Simulation summary

* Sc2Al2S2F7 (space group I4/mmm, no. 139): DFT (r2SCAN) elastic shear modulus 65 GPa, elastic modulus (E) 162 GPa
* NaCaSn3GeAs4 (space group Pm, no. 6): r2SCAN+rVV10 elastic shear modulus 35 GPa, elastic modulus (E) 85 GPa
* TiRe3N6 (space group P63/mcm): DFT (r2SCAN) elastic shear modulus 142 GPa, elastic modulus (E) 355 GPa
* TaCoSi (space group Pnma, no. 62): DFT (r2SCAN) elastic shear modulus 150 GPa, elastic modulus (E) 376 GPa
* HoGaPO (space group P63/mmc): DFT (r2SCAN) elastic shear modulus 65 GPa, elastic modulus (E) 162 GPa
* Pd5Hg (space group Cm, no. 8): DFT (r2SCAN) elastic shear modulus 43 GPa, elastic modulus (E) 120 GPa
* FeWN2 (space group P-6m2, no. 187): DFT (r2SCAN) elastic shear modulus 140 GPa, elastic modulus (E) 365 GPa
* AgCdBeAlS4 (space group Pc, no. 7): r2SCAN+rVV10 elastic shear modulus 27 GPa, elastic modulus (E) 72 GPa